Within ωB97X-D3(BJ), the pre-reactive complex for gas-phase ligand exchange between Ta(CH₃)₂F₃ and Al(CH₃)₃ to form Ta(CH₃)₃F₂ and Al(CH₃)₂F (singlet) is found to have a Ta-F distance (bond that the reaction breaks) of 1.96 Å, a Ta-F Mayer bond order (bond that the reaction breaks) of 0.72, a Al-C distance (bond that the reaction breaks) of 1.98 Å, a Al-C Mayer bond order (bond that the reaction breaks) of 1.02, a Ta-C distance (bond that the reaction forms) of 3.93 Å and a Ta-C Mayer bond order (bond that the reaction forms) of 0.03.
cation-codoped polar orthorhombic HfO₂ containing Al (6.25% of cation sites) and Nb (6.25% of cation sites) ((001) film at -2% biaxial strain, one quasi-random Hf28Al2Nb2O64 cell, uniform polarization reversal with the polar and spacer layers swapping roles) was studied in HSE06 on r²SCAN+rVV10 geometries, where its theoretical band gap (at the transition state) equals 4.67 eV.
Within HSE06 hybrid DFT, platinum substituting for gallium (Pt_Ga) in ZB GaAs (charge 0, spin 3/2, about Td symmetry, nucleus: Ga with 4 As at 2.45 Å, 6.94 Å from the atom with the most spin, mean of 12 alike) (remark: the ground state is unsure) is found to have a net spin on the atom (in its Voronoi cell) of 0.000 electrons and a net p spin on the atom (in its PAW sphere) of -0.001 electrons.
Within r²SCAN+rVV10//rev-vdW-DF2, H₂ on Si-terminated tetragonal WSi₂(112) with 12.1 preadsorbed O atoms per nm² (1.24 nm² cell) (remark: the same calculation in rev-vdW-DF2 missed its lab check on clean surfaces; the surface itself rearranges; may include a further rebuilding of the surface) is found to have an adsorption energy (negative if bound) of -0.10 eV and a change in adsorption energy from the clean surface (positive if weaker) of -0.04 eV.
the vapor-phase conversion of IrF₆ to Ir(CH₃N(CH₃)NH)F₅ by protonolysis with (CH₃)₂NNH₂ (byproduct HF) was studied in r²SCAN-D4//ωB97X-D3(BJ) (remark: the same calculation in ωB97M-V missed its lab check on activation energies; strong spin-orbit coupling is left out), where its activation enthalpy at 298 K (from separated reactants, quartet path) equals -45.2 kJ/mol.
the gas-phase dissociative electron attachment e⁻ + SiCpF3 → SiF3⁻ + Cp was studied in CCSD(T)//ωB97X-D3(BJ) (remark: not checked against measurements), where its thermochemical threshold energy at 0 K equals 1.17 eV.
Within ωB97M-V//ωB97X-D3(BJ), the gas-phase protolysis Ni(CH2CHCH2)Cp + PH3 → Ni(CH2CHCH2)(PH2) + CpH (remark: this method missed its lab check on activation energies; the saddle lies below the separated products) is found to have an activation enthalpy at 298 K (from separated reactants, singlet path) of 102.8 kJ/mol.
Within ωB97M-V//ωB97X-D3(BJ), the gas-phase dissociative ionization e⁻ + SbCl2(OSiMe3) → SbCl(OSiMe3)⁺ + Cl + 2 e⁻ (remark: not checked against measurements) is found to have a thermochemical threshold energy at 0 K of 10.97 eV.
tetragonal P42/nmc HfO₂ with Sr and W substituting 6.25% and 6.25% of the cations, respectively (stress-free, one quasi-random Hf28Sr2W2O64 cell) was studied in HSE06 hybrid DFT (remark: the same calculation in r2SCAN+rVV10 missed its lab check; the tetragonal cell is distorted, and is tetragonal only on average), where its mean static permittivity (at fixed strain) equals 27.2, its lowest principal static permittivity (at fixed strain) equals 23.7, its middle principal static permittivity (at fixed strain) equals 27.5 and its highest principal static permittivity (at fixed strain) equals 30.4.
Fe on Sn's site in rutile SnO2 (P42/mnm) (net spin 3 μB at charge +1 and 4 μB at charge 0) was studied in HISS (remark: a lower electronic state was found; such values missed their lab check), where its relaxation energy (charge +1, from the geometry of charge 0) equals 0.79 eV, its Huang Rhys factor (charge +1, from the geometry of charge 0) equals 15, its effective phonon energy (charge +1, along the +1/0 configuration coordinate) equals 45 meV, its relaxation energy (charge 0, from the geometry of charge +1) equals 0.98 eV, its Huang Rhys factor (charge 0, from the geometry of charge +1) equals 17 and its effective phonon energy (charge 0, along the +1/0 configuration coordinate) equals 51 meV.
Ta substituting for Cu at the Σ5 (210)[001] symmetric tilt grain boundary in fcc Cu (one Ta atom per 0.14 nm² of boundary, pulled along its normal at 0 K with the lateral lattice held, 30-site bicrystal 3.6 Å across at its narrowest with boundaries 12 Å apart, strain counted from the clean bicrystal's length) was studied in r2SCAN meta-GGA (remark: not fully relaxed), where its radius of the largest void, to the nearest nucleus (at 30% strain) equals 2.8 Å and its largest lateral slip between neighbouring atoms (at 30% strain) equals 0.3 Å.
Within RPBE ΔSCF on r²SCAN+rVV10 geometries, a C atom (bonded to 3 F and C) of intact adsorbed CF3COOH on clean cubic TaN(100) in a distorted geometry (coverage 0.65 per nm²) (remark: not checked against measurements; the thin slab distorts; the surface is metastable, as it has a lower form; the slab is probably too thin, so it may be 0.4 eV off) is found to have a core-level C 1s binding-energy shift (relative to C bonded to 3 F and C in gaseous CF3COOH, after adding the adsorbate-free surface's work function) of -3.86 eV.
A defect pair of the nitrogen vacancy and silicon substituting for boron (V_N–Si_B) in h-BN (P6₃/mmc) (at the measured lattice, charge -1, spin 1/2, about C2 symmetry, nucleus: B with 3 N at 1.40 to 1.44 Å, 4.13 Å from the atom with the most spin, mean of 2 alike) was studied in HSE06 hybrid DFT, where its quadrupole coupling eQVzz/h of ¹¹B equals 3.78 MHz, its field-gradient asymmetry η equals 0.12, its net spin on the atom (in its Voronoi cell) equals 0.006 electrons, its net s spin on the atom (in its PAW sphere) equals 0.001 electrons and its net p spin on the atom (in its PAW sphere) equals 0.004 electrons.
Within r²SCAN on HSE06 geometries, a defect pair of scandium substituting for silicon and chlorine substituting for carbon (Sc_Si–Cl_C) in 4H-SiC (P6₃mc) (4H polytype, charge -1, spin 1/2, on the hexagonal site of C and the quasi-cubic site of Si, about C1 symmetry) is found to have a net spin on all the C atoms of 0.27 electrons, a net spin on all the Cl atoms of 0.03 electrons, a net spin on all the Sc atoms of 0.01 electrons and a net spin on all the Si atoms of 0.70 electrons.
Within B2GP-PLYP-D3(BJ)//ωB97X-D3(BJ), the NiPr₂⁺ (rearranged structure) + MgCl⁻ ion-pair channel of electron collisions with MgCl(NiPr₂) in the gas phase (remark: not checked against measurements) is found to have a thermochemical threshold energy at 0 K of 6.19 eV.
A Si atom (bonded to N and 3 C) of intact adsorbed SiMe3(NMe2) on fluorinated (001) surface of monoclinic HfO₂ with a bridging F coverage of 7.6 nm⁻² (coverage 0.95 per nm²) was studied in r²SCAN on r²SCAN+rVV10 geometries (remark: one of several forms of this termination; the surface is metastable, as it has a lower form), where its Bader charge of Si (ground state) equals 2.84 e, its Bader charge of Si (with the core hole, counting its charge) equals 2.00 e and its adsorbate's gain of Bader electrons with the core hole (which overstates the charge transfer) equals 0.10.
Within PBEsol on r²SCAN geometries, lithium substituting for molybdenum (Li_Mo) in Mo₃Al (Pm-3n) (remark: not checked against measurements) is found to have a solution energy (against bulk Li and bulk Mo) of 1.84 eV.
Ca on Al's site next to Mg on Al's site in wurtzite AlN (P63mc) (charge -1, spin 1/2, about Cs symmetry, nucleus: N with 4 Al at 1.86 to 1.91 Å, 2.8 Å from the atom with the most spin, mean of 2 alike) was studied in HSE06 hybrid DFT, where its net p spin on the atom (in its PAW sphere) equals 0.035 electrons.
Within optB88-vdW on rev-vdW-DF2 geometries, an ordered monolayer of the silanetriol C10H7F17O3Si (O-H* + R-Si(OH)3 → O-Si(OH)2R* + H2O, R = 1H,1H,2H,2H-perfluorodecyl) on Si(111), with one OH on each top Si atom (2.61 molecules per nm², 1 per cell) (remark: not checked against measurements; the silanes aren't cross-linked) is found to have a reaction energy per molecule (from the uncoated surface and the gas, negative if favourable) of -2.18 eV.
One NH3 molecule in amorphous SiO_x network with stoichiometry x = 1.5 (represented by Si₄₄O₆₆) (at one cell's bottleneck, in a ring of 7 Si and 5 O atoms, centred 1.57 Å from the nearest atom of the undisturbed glass, closest contact H to O 1.80 Å) was studied in transition-state theory on r²SCAN+rVV10 (remark: not checked against measurements; the glass is a bond-switching model; may hold only below about 10^3 Pa; for the intact gas, which may also react with the glass; a lower path may be missing; uncertain by an order of magnitude or more; a real film may be far more permeable), where its log10 of the permeability in mol/(m s Pa) (that cell's, dilute gas, 25 °C) equals -32.8.
Within HSE06 hybrid DFT, antimony substituting for hafnium (Sb_Hf) in zircon-type HfSiO₄ (charge -2, spin 1/2, about D2d symmetry, nucleus: Sb with 4 O at 2.25 Å, part of the defect and with the most spin) (remark: this charge is never the stable one; the isotropic part lacks core polarization) is found to have a principal ¹²¹Sb hyperfine value (smallest in size) of 491 MHz, a principal ¹²¹Sb hyperfine value (middle in size) of -1376 MHz and a principal ¹²¹Sb hyperfine value (largest in size) of -1376 MHz.
Within LAK on r²SCAN geometries, an O atom (bonded to 1 Ga and 3 Zn; 3.41 Å from the defect) at interstitial H (charge +1; as a hydroxyl; nearest metals Zn at 2.3 Å, Zn at 2.4 Å, Ga at 2.5 Å, Zn at 2.8 Å and Zn at 3.0 Å) in amorphous oxide of Ga and Zn in the atomic ratio 1:2 (remark: such values missed their lab check; a learned potential made the glass) is found to have a quadrupole coupling C_Q of ¹⁷O of -3.57 MHz.
Within HSE06 on r²SCAN+rVV10 geometries, Hf₀.₇₅Zr₀.₂₅O₂ (polar orthorhombic Pca2₁) doped with Ga on 6.25% of the cation sublattice and charge-balanced by vacancies on 1.56% of O sites (stress-free, one quasi-random Hf23Zr7Ga2O63 cell, uniform polarization reversal with oxygen crossing the cation planes, through Pbcm) (remark: not checked against measurements) is found to have a switching barrier of 176.4 meV per formula unit.
The band of the O-H stretch of hydrogen-bonded OH bonded to Si (one mode per cell) at the reacting site after the step O-H* + HfCl4 → O-HfCl3* + HCl on α-cristobalite SiO2(101) with 4.9 single silanols per nm² (1.6 nm² cell) was studied in GGA-PBEsol (remark: the product may have lower forms), where its mean length of the stretching bonds equals 0.985 Å.
thermal ALD of CoSi2 on Co/Si-terminated CoSi2(110) from CoCp(CO)2, then SiH4, then H2 (doses: 10 Pa for 2 s then 100 Pa for 10 s then 100 Pa for 10 s, with 5 s purges) was studied in a mean-field microkinetic model on optB88-vdW//rev-vdW-DF2 (worse than guessing on published processes) (remark: this model missed its lab check; the precursor already loosens a ligand as it lands; the model has no sink for the precursor's carbon, so any that stays limits growth; no growth of CoSi2, with solid SiC favoured; that may be false, as this functional puts deposition too far uphill; the cycles swing, perhaps falsely, and their mean is taken), where its net Co growth per cycle (300 °C) equals 0.028 atoms/nm² and its net Si growth per cycle (300 °C) equals 0.056 atoms/nm².
Within r²SCAN on r²SCAN+rVV10 geometries, a surface Mo atom (bonded to 10 Mo, and to S of the adsorbate; level with the adsorbate-free surface's top heavy atom; one of 2 alike) beside reacted SO2 (split into 2 × O (on Mo) and S (on Mo)) on bare (110)-oriented molybdenum surface (coverage 0.89 per nm²) (remark: other products may be lower) is found to have a Bader charge of Mo (ground state) of 0.15 e and a Bader charge of Mo (with the core hole, counting its charge) of -0.30 e.
Within r²SCAN+rVV10, the band of the N-H stretch of hydrogen-bonded NH bonded to C and Si (one mode per cell) at the reacting site before the step O-H* + O-SiH2(NHtBu)* → (O)2SiH2* + tBuNH2 (earlier: SiH2(NHtBu)2 binds at O-H and loses NHtBu as tBuNH2) on amorphous InGaZnO4 with 6.9 OH per nm² (1.2 nm² cell) (remark: one small patch, and a learned potential made the glass) is found to have a mean length of the stretching bonds of 1.025 Å, a Cartesian force constant between the bond's two atoms (along the bond) of 36.6 eV/Å² and a hydrogen-bond length from H to O of 2.00 Å.
The reaction Hf* + 4 F* + SiH4(g) → Hf vacancy + HfHF3(g) + SiH3F(g) at a top Hf atom (originally bonded to 6 F; already out on the surface, 6.3 Å from its lattice site) on F-terminated m-HfO₂(-111) (18.3 F nm⁻²) (in a rebuilt form of the surface, 1.31 nm² cell) was studied in ωB97M-V//r²SCAN+rVV10 (remark: r2SCAN+rVV10 missed its lab check on which materials etch; the surface has many rebuilt forms, and lower ones may exist; the surface is metastable, as it has a lower form), where its overall reaction energy per atom removed equals 3.49 eV.
An H atom (neighbours In at 1.92 Å (which has 5 O), In at 2.04 Å (5 O); nearest O at 2.55 and 2.70 Å) at interstitial H (charge -1; as H on metal; nearest metals In at 1.9 Å, In at 2.0 Å, Zn at 2.8 Å, In at 2.9 Å and Zn at 3.1 Å) in amorphous oxide of In and Zn in the atomic ratio 1:2 was studied in HSE06 on r²SCAN geometries (remark: such values missed their lab check, which had only other elements; a learned potential made the glass; usually not the lowest form at this charge; the sign means little, as η is near 1), where its quadrupole coupling C_Q of ²H equals -0.030 MHz and its field-gradient asymmetry η equals 0.92.
Within r²SCAN on r²SCAN+rVV10 geometries, a C atom (bonded to 3 H and Al; one of 2 alike) of intact adsorbed AlMe3 on bare GaN(10-10) surface (coverage 1.01 per nm²) (remark: partly dissociated, with a bond stretched by over 18%; at best metastable, as a reacted form is lower) is found to have a Bader charge of C (ground state) of -0.75 e, a Bader charge of C (with the core hole, counting its charge) of -1.40 e and an adsorbate's gain of Bader electrons with the core hole (which overstates the charge transfer) of 0.14.
(B + F)-doped rutile TiO₂ (16-f.u. cell, 1 Ti replaced with B, 1 O replaced with F) (lowest arrangement found, stress-free, space group P1, the ideal rutile cell's axes a ≤ b) was studied in DFT-LDA (remark: not checked against measurements; the rutile cell can't hold a distortion that may lower it), where its lattice constant a equals 4.543 Å, its lattice constant b equals 4.583 Å, its lattice constant c equals 2.906 Å, its volume per formula unit equals 30.26 Å³ and its largest deviation of a cell angle from 90° equals 0.2 degrees.
The reaction OH(surface) + 1/2 Br2(g) → Br(surface) + 1/2 O2(g) + 1/2 H2(g) on hydroxylated bixbyite Y₂O₃(111) surface bearing 3.1 bridging OH/nm², after 1.0 OH/nm² were substituted by Br (1.94 nm² cell) was studied in r²SCAN+rVV10 (remark: not checked against measurements), where its mean reaction energy (from zero up to this coverage) equals 0.74 eV.